Computed values

| compound | space group | system | functional | calculated VBM–CBM gap [eV] |
|---|---|---|---|---|
| SrAl$_2$SnO$_6$ | No. 123 | - | r²SCAN+rVV10 | 0.0 |
| CoAgGe$_2$ | No. 31 | external pressure of 4.5 GPa | DFT-PBEsol | 0.0 |
| V$_2$SSe$_3$ | No. 156 | - | LDA (VWN) | 0.0 |
| SbScSe2Te | R3m | on the lattice of SbGaSe2Te | PBE+D3(BJ) | 0.4 |